DFT results

KRbWCl₆ (F-43m, cubic) / PBEsol / ΔHf -1.38 eV atom⁻¹